DFT-r2SCAN run on MnCuZn₆ (space group No. 225) (remark: not the ground state) finished: density = 7.808 g/cm³, mean distance to the nearest neighbour = 2.678 Å, lattice constant a = 7.574 Å, mean distance from the Cu site to its 12 nearest neighbours = 2.678 Å
DFT-r2SCAN run on Na₂BeGeSb₂ (space group No. 156) finished: density = 3.978 g/cm³, mean distance to the nearest neighbour = 2.788 Å, lattice constant a = 4.106 Å, lattice constant c = 10.61 Å, mean distance from the Sb site to its 3 nearest neighbours = 2.547 Å
DFT-r2SCAN run on YAgAl (space group No. 189) finished: density = 5.829 g/cm³, mean distance to the nearest neighbour = 2.836 Å, lattice constant a = 7.227 Å, lattice constant c = 4.228 Å, shortest distance from Ag to another atom = 2.713 Å
DFT-HSE06 run on MgTiCl₆ (space group No. 148) finished: density = 2.581 g/cm³, mean distance to the nearest neighbour = 2.360 Å, lattice constant a = 6.181 Å, lattice constant c = 16.62 Å, mean distance from the Mg site to its 6 nearest neighbours = 2.518 Å
DFT-r2SCAN run on BaMnFeP₂O₈ (space group No. 146) (remark: not the ground state) finished: density = 4.491 g/cm³, mean distance to the nearest neighbour = 1.733 Å, lattice constant a = 4.928 Å, lattice constant c = 23.11 Å, mean distance from the Mn site to its 6 nearest neighbours = 2.167 Å
DFT-PBEsol run on wurtzite magnesium telluride finished: density = 3.774 g/cm³, mean distance to the nearest neighbour = 2.788 Å, lattice constant a = 4.562 Å, lattice constant c = 7.414 Å, mean distance from the Mg site to its 4 nearest neighbours = 2.789 Å; vs expt.: density 3.85 g/cm³ (wurtzite), a = 4.53, c = 7.38 Å (wurtzite)
DFT-PBEsol run on CrCo₃ (space group No. 59) (remark: doubtful) finished: density = 9.324 g/cm³, mean distance to the nearest neighbour = 2.405 Å, lattice constant a = 3.901 Å, lattice constant b = 4.908 Å, lattice constant c = 4.257 Å, mean distance from the Co site to its 12 nearest neighbours = 2.433 Å
DFT-r2SCAN run on TiMnIrPd (space group No. 131) finished: density = 11.37 g/cm³, mean distance to the nearest neighbour = 2.697 Å, lattice constant a = 4.068 Å, lattice constant c = 7.084 Å, mean distance from the Pd site to its 8 nearest neighbours = 2.697 Å
DFT-PBEsol run on CrVAl (space group I4mm) finished: density = 5.495 g/cm³, mean distance to the nearest neighbour = 2.484 Å, lattice constant a = 3.023 Å, lattice constant c = 8.594 Å, mean distance from the Cr site to its 12 nearest neighbours = 2.667 Å
r²SCAN+rVV10 run on HfS2 (space group R-3m) finished: density = 5.468 g/cm³, mean distance to the nearest neighbour = 2.542 Å, lattice constant a = 3.630 Å, lattice constant c = 19.37 Å, mean distance from the Hf site to its 6 nearest neighbours = 2.542 Å; vs expt.: HfS2 (P-3m1): density 6.03 g/cm³
DFT-PBEsol run on germania (space group No. 4) finished: density = 3.549 g/cm³, lattice constant a = 5.034 Å, lattice constant b = 8.624 Å, lattice constant c = 5.164 Å, β of the conventional cell = 119.1 °; vs expt.: GeO2 (tetragonal, P42/mnm): density 6.28 g/cm³ (single crystal)
DFT-r2SCAN run on Y₂Ag₄In₃ (space group No. 164) finished: density = 8.142 g/cm³, mean distance to the nearest neighbour = 2.952 Å, lattice constant a = 4.929 Å, lattice constant c = 9.245 Å, mean distance from the Ag site to its first shell of neighbours = 3.146 Å
DFT-PBEsol run on Ir₂Co₃ (space group No. 139) finished: density = 15.55 g/cm³, mean distance to the nearest neighbour = 2.491 Å, lattice constant a = 2.636 Å, lattice constant c = 17.25 Å, mean distance from the Ir site to its 12 nearest neighbours = 2.633 Å
DFT-PBEsol run on UFeGa₅ (space group No. 139) finished: density = 9.153 g/cm³, mean distance to the nearest neighbour = 2.586 Å, lattice constant a = 5.942 Å, lattice constant c = 13.21 Å, mean distance from the Fe site to its 8 nearest neighbours = 2.452 Å
DFT-r2SCAN run on HfWB₂ (space group No. 38) finished: density = 14.02 g/cm³, mean distance to the nearest neighbour = 2.124 Å, lattice constant a = 3.158 Å, lattice constant b = 3.267 Å, lattice constant c = 8.818 Å, mean distance from the Hf site to its 7 nearest neighbours = 2.461 Å
DFT-r2SCAN run on MoCu₂ (space group No. 139) finished: density = 9.605 g/cm³, mean distance to the nearest neighbour = 2.547 Å, lattice constant a = 2.619 Å, lattice constant c = 11.25 Å, mean distance from the Cu site to its 12 nearest neighbours = 2.610 Å